Task: estimate the transition-state theory on r2SCAN+rVV10 (no better than guessing on published processes) result for the initial uptake of HfCl4 after the inhibitor butanethiol (100 Pa; a layer with a one-molecule gap in each cell wherever it stays) on Cu2O(100) (native Cu oxide model, 5.6 bridging OH/nm²) vs. a-SiO2 (4.1 OH/nm²) (precursor at 10 Pa) (remark: this method missed its lab check on sticking probabilities; first steps on ideal surfaces, not a film's selectivity; one patch of a glass that a learned potential made; the slab has a lower form; this approach missed its lab check on selectivity).
Answer: log10 of the uptake rate on oxidised Cu over that on SiO2 (150 °C) -9.7, log10 of the uptake rate on oxidised Cu over that on SiO2 (250 °C) -8.7 and log10 of the uptake rate on oxidised Cu over that on SiO2 (350 °C) -7.9